DFT results

1. Al3As2GaSb2 [Amm2]: r2SCAN meta-GGA mean atomic volume 26 Å³ per atom
2. SrHfO3 [Imma]: GGA-PBE mean atomic volume 14 Å³ per atom
3. SnGeO2 [P4mm]: rVV10 mean atomic volume 17 Å³ per atom
4. Co2Fe3Ni7 [P2/m]: r2SCAN meta-GGA mean atomic volume 11 Å³ per atom